First-principles data

formula & space group & system & functional & result \\
\hline
monoclinic Tl3Li2NaBr6 & C2/m & - & HSE & theoretical bandgap energy 3.02 eV \\
MgAl2B28 & P1 & - & r²SCAN & nearest-neighbour B–B distance 1.72 angstrom; shortest Al–B distance 2.03 angstrom; shortest Mg–B distance 2.33 angstrom \\
rhombohedral SrTlF3 & R3c & - & r²SCAN & effective mass of holes in the a–b plane 7.9 m₀; hole effective mass along [001] 2.4 m₀ \\
tetragonal In2Zr6C & P4/mmm & - & r²SCAN & real relative permittivity (n² − k²) at 633 nm 7.3; Im(ε) at 633 nm 22 \\
NbRuGa & P63/mmc & 99Ru Mössbauer spectrum & r²SCAN & isomer shift (IS) at the Ru site relative to Ru metal -0.32 mm/s; electric quadrupole interaction parameter eQV_zz for ruthenium 0.28 mm/s; electric field gradient V_zz at Ru 3.66 ×10²¹ V/m²; EFG asymmetry parameter η at the Ru site 0.00 \\
monoclinic Pt6Ca2P & C2/m & - & r²SCAN & electric field gradient V_zz at Ca 0.88 ×10²¹ V/m²; EFG asymmetry parameter η at the Ca site 0.00; Ca quadrupolar coupling constant C_Q (absolute value) 0.867 MHz; position of the highest-frequency peak in the calcium NQR spectrum 0.186 MHz; electric field gradient V_zz at P -2.54 ×10²¹ V/m²; EFG asymmetry parameter η at the P site 0.49 \\
La2YRh4Sb3 & P-4m2 & - & r²SCAN & bare plasma frequency ω_pl 2.65 eV; root-mean-square Fermi velocity 3.07 ×10⁵ m/s; electrical resistivity times electron MFP 24.9 ×10⁻¹⁶ Ω m²; minimum unscreened plasma frequency 2.55 eV; highest plasma frequency ω_p in any direction 2.70 eV; resistivity × MFP along the best axis 22.1 ×10⁻¹⁶ Ω m² \\
monoclinic C14H15N3O & P21 & - & r²SCAN+rVV10 & volume per atom 8.8 Å³ per atom \\